## HfZn₂Ga₅ in C2/m
r2SCAN results
elastic stiffness constant C44: 56.1 GPa
elastic stiffness constant C55: 41.0 GPa
elastic stiffness constant C66: 27.6 GPa
elastic stiffness constant C15: -18.9 GPa
elastic stiffness constant C25: -8.3 GPa
elastic stiffness constant C35: -26.7 GPa

## MgNb4VO12 in P1
r2SCAN+U results
elastic stiffness constant C11: 198 GPa
elastic stiffness constant C12: 62.1 GPa
elastic stiffness constant C13: 67.1 GPa
elastic stiffness constant C22: 192 GPa
elastic stiffness constant C23: 88.1 GPa
elastic stiffness constant C33: 230 GPa

## gold difluoride (AuF₂) in Cmce
r2SCAN+rVV10 results
elastic stiffness constant C44: 13.6 GPa
elastic stiffness constant C55: 31.0 GPa
elastic stiffness constant C66: 8.8 GPa

## La₆SiAs₂Se₃ in C2/m
r2SCAN+rVV10 results
elastic stiffness constant C46: -9.9 GPa

## Hf4Ru5In in P4/mmm
r2SCAN results
elastic stiffness constant C11: 385 GPa
elastic stiffness constant C12: 121 GPa
elastic stiffness constant C13: 116 GPa
elastic stiffness constant C33: 367 GPa
elastic stiffness constant C44: 86.8 GPa
elastic stiffness constant C66: 97.5 GPa

## Ba₃NbO₆ in P1
r2SCAN results
elastic stiffness constant C11: 125 GPa
elastic stiffness constant C12: 65.4 GPa
elastic stiffness constant C13: 65.0 GPa
elastic stiffness constant C22: 106 GPa
elastic stiffness constant C23: 76.5 GPa
elastic stiffness constant C33: 123 GPa

## C₆H₁₅AgF₆N₃P in P1̄
r2SCAN+rVV10 results
elastic stiffness constant C45: 0.7 GPa
elastic stiffness constant C46: -0.5 GPa
elastic stiffness constant C56: -1.1 GPa

## silver lanthanum tungstate (LaAgW₂O₈) in P1̄
r2SCAN results
elastic stiffness constant C44: 31.9 GPa
elastic stiffness constant C55: 48.1 GPa
elastic stiffness constant C66: 44.2 GPa
elastic stiffness constant C14: 1.0 GPa
elastic stiffness constant C15: -2.7 GPa
elastic stiffness constant C16: -22.0 GPa

## C8H18N3OP in P-1
r2SCAN+rVV10 results
elastic stiffness constant C24: 0.3 GPa
elastic stiffness constant C25: 0.0 GPa
elastic stiffness constant C26: -1.8 GPa
elastic stiffness constant C34: -1.7 GPa
elastic stiffness constant C35: -2.4 GPa
elastic stiffness constant C36: -1.2 GPa

## Mg₂Pd₃As in R3̄m
r2SCAN results
elastic stiffness constant C11: 166 GPa
elastic stiffness constant C12: 90.2 GPa
elastic stiffness constant C13: 89.1 GPa
elastic stiffness constant C33: 223 GPa
elastic stiffness constant C44: 37.3 GPa
elastic stiffness constant C14: 7.8 GPa

## Ti₃NiRhIrGa₃ in P6̄
r2SCAN results
elastic stiffness constant C11: 312 GPa
elastic stiffness constant C12: 139 GPa
elastic stiffness constant C13: 118 GPa
elastic stiffness constant C33: 264 GPa
elastic stiffness constant C44: 97.1 GPa

## Nb₄SiSe₈ in R3m
r2SCAN results
elastic stiffness constant C11: 127 GPa
elastic stiffness constant C12: 46.4 GPa
elastic stiffness constant C13: 39.2 GPa
elastic stiffness constant C33: 127 GPa
elastic stiffness constant C44: 38.4 GPa
elastic stiffness constant C14: 2.5 GPa